[PBEsol] MgCd2Hg2S5(100) (I-4m2), film thickness 8.3 Å: surface energy per unit area = 0.38 J/m^2
[r2SCAN] Ba2MgAu, (110) film, about 8 Å thick (on the ordered crystal's own axes), with Ni for the outermost Au: electronic DOS in a window of about ±0.2 eV centered on the Fermi energy = 1.022 states/eV per atom
[r2SCAN] La2SeS (P4/mmm): V/N = 27.0 Å³/atom
[rev-vdW-DF2] Hf2ZrN2 (R3m): electronic DOS in a window of about ±0.4 eV centered on the Fermi energy = 0.414 states/eV per atom
[PBEsol] beta-magnesium molybdate (C2/m), point defect Cu_Mg (site 1 of 2), on 1 of 4 sublattice sites: net spin magnetisation per cell = 1 Bohr magnetons, largest on-site spin moment = 0.626 Bohr magnetons
[SevenNet-0 (machine-learned potential)] K3H2F (Immm), O substituting for F, 1 in 5: substitution energy = 2.85 eV
[HSE06] Cd4ZnSe2S3 (P1): formation enthalpy = -0.77 eV/atom
[optPBE-vdW] Ca3Mg4Ge4 (C2/m), point defect Zn_Ge (6-fold site), on 1 of 12 sublattice sites (remark: doubtful: it includes the strain energy of another functional's geometry): substitution energy = 1.10 eV
[PBEsol] Al3PAs2(010) (Imm2), film thickness 11.9 Å: calculated E_gap = 1.00 eV
[HISS] EuMg2H6 (P4/mmm), point defect Pb_Mg, on 1 of 8 sublattice sites (remark: doubtful): calculated widest DOS gap near the Fermi level EF = 1.844 eV, calculated electronic gap between occupied and empty levels = 1.844 eV, net spin magnetisation per cell = 28 Bohr magnetons, largest on-site spin moment = 6.846 Bohr magnetons
[PET-OMat-S (machine-learned potential)] PdCu2Sn2 (P-6m2): isotropic shear modulus μ (Hill approximation) = 28.16 GPa, E_VRH = 76.98 GPa, elastic stiffness constant C11 = 142.2 GPa, elastic stiffness constant C12 = 99.81 GPa, elastic stiffness constant C13 = 49.06 GPa, elastic stiffness constant C33 = 188.4 GPa
[PET-OMat-S (machine-learned potential)] Li14Cu2O9 (P-3): isotropic shear modulus μ (Hill approximation) = 41.21 GPa, E_VRH = 106.0 GPa, elastic stiffness constant C11 = 143.1 GPa, elastic stiffness constant C12 = 51.91 GPa, elastic stiffness constant C13 = 54.86 GPa, elastic stiffness constant C33 = 133.6 GPa
[r2SCAN+rVV10] Hf4TiSSe9 (Cm), 2D slab, 2 layers thick (remark: doubtful: differences from other cells or methods may come from unequal k-meshes, smearings or other settings): cleaving energy = 0.34 J/m^2
[HISS] MnNi3 (P63/mmc): calculated E_gap = 0.00 eV [measured: MnNi3 (ordered fcc, Pm-3m): band gap 0 eV (metallic, no gap)]
[r2SCAN] Zr2Si (dizirconium silicide) (I4/mcm), point defect Ti_Zr, on 1 of 16 sublattice sites: electronic DOS in a window of about ±0.4 eV centered on the Fermi energy = 0.541 states/eV per atom
[PBEsol] Cs2Al2P2S(010) (C2/m), film thickness 9.9 Å: surface energy per unit area = 0.47 J/m^2
[LDA] B5N4P(100) (I-4), film thickness 6.0 Å (remark: doubtful: it includes the strain energy of another functional's geometry): surface energy per unit area = 3.51 J/m^2
[PBEsol] CaNi2P4(100) (Fddd), film thickness 3.8 Å: electronic DOS in a window of about ±0.2 eV centered on the Fermi energy = 0.390 states/eV per atom
[r2SCAN] CaYRh4Ge4 (Cmmm), point defect Co_Rh, on 1 of 12 sublattice sites: substitution energy = 1.17 eV
[B1WC] CuAu-ordered CuInS2 (P-4m2): calculated widest DOS gap near the Fermi level EF = 1.046 eV, calculated electronic gap between occupied and empty levels = 1.046 eV [measured: CuInS2 (I-42d): band gap 1.53 eV (bulk)]
[BEEF-vdW] YCo2P2 (P4/nmm), point defect Ru_Co (4-fold site), on 1 of 16 sublattice sites (remark: doubtful): net spin magnetisation per cell = 1.963 Bohr magnetons
[vdW-DF] ScPt2Zn(110) (P4/mmm), film thickness 9.3 Å: calculated E_gap = 0.00 eV
[r2SCAN] Bi2Sb2S3Te3, neutral point defect Bi_Te (next to 2 Bi and 1 Sb) in a sheet, 20-atom supercell: distance between the outermost atomic planes = 7.773 angstrom, mean outward relaxation of the nearest neighbours around the defect = -0.098 angstrom, displacement d_max of the most displaced host atom = 0.368 angstrom
[r2SCAN] Ir2RhPt (P4/mmm), neutral point defect Pt_Ir, 32-atom host supercell, chemical potentials taken from the elemental phases: formation energy E_f = -0.13 eV
[r2SCAN] V3Se2S2 (Cm): electronic DOS in a window of about ±0.4 eV centered on the Fermi energy = 0.414 states/eV per atom, degree of spin polarisation around EF = 36.10 %, largest on-site spin moment = 2.036 Bohr magnetons, mixing energy relative to V3Se4 and V3S4 in the C2/m structure = 10.85 meV per atom
[r2SCAN] double perovskite Ba2EuNbO6 (I4/m), neutral point defect Va_O (4-fold site), 30-atom supercell: electronic DOS in a window of about ±0.4 eV centered on the Fermi energy = 0.342 states/eV per atom, degree of spin polarisation around EF = 99.69 %, net spin magnetisation per cell = 20 Bohr magnetons, largest on-site spin moment = 6.554 Bohr magnetons
[PBEsol] VTiSi4 (F222): electronic DOS in a window of about ±0.2 eV centered on the Fermi energy = 0.337 states/eV per atom
[HSE06] PtAl4Ge, (101)-cut slab, film thickness ~14 Å, plane indexed on the ordered lattice, In replacing the outermost Al atoms: WF = 4.06 eV
[r2SCAN] Zr3CuAl3Si2(10-10) (P-62m), film thickness 11.6 Å: WF = 3.52 eV
[HSE06] MgZn3Si2O8 (Imm2), neutral point defect Va_O (next to 1 Si and 3 Zn), 28-atom supercell: calculated widest DOS gap near the Fermi level EF = 2.212 eV, calculated electronic gap between occupied and empty levels = 2.212 eV
[PET-OMat-S (machine-learned potential)] MnPdGa2 (P4/mmm): V/N = 14.2 Å³/atom
[HSEsol] MgBi2O4 (C2/m): calculated smallest direct gap = 3.668 eV